Simulation summary

adsorbate-free rutile SnO₂(110), etch step *Sn + *OH + HF(g) → *Sn-F + H2O(g) (HF turning OH into H2O; once the site has reacted with 1 HF), 1.29 nm² slab model by r²SCAN+rVV10 (remark: sensitive to the slab's thickness) → length of the new Sn-F bond in the product 1.93 Å